Simulation summary

| formula | symmetry | theory | result |
|---|---|---|---|
| IrZn₇ | #225 | r2SCAN meta-GGA | mean Bader basin volume (Ir) 20.0 Å³; mean Bader basin volume (Zn) 12.9 Å³ |
| C₁₁H₁₂CoN₂O₄ | #2 | r2SCAN+rVV10 | mean Bader basin volume (N) 13.3 Å³; mean Bader basin volume (H) 6.4 Å³; mean Bader basin volume (Co) 9.9 Å³; mean Bader basin volume (C) 8.3 Å³; mean Bader basin volume (O) 15.0 Å³ |
| VRuIrPt | Pmmm | r2SCAN meta-GGA | mean Bader basin volume (V) 8.8 Å³; mean Bader basin volume (Ru) 14.0 Å³; mean Bader basin volume (Ir) 16.3 Å³; mean Bader basin volume (Pt) 16.4 Å³ |
| Na₂UB₂O₇ | #15 | r2SCAN meta-GGA | mean Bader basin volume (Na) 8.6 Å³; mean Bader basin volume (U) 14.6 Å³; mean Bader basin volume (B) 1.6 Å³; mean Bader basin volume (O) 16.3 Å³ |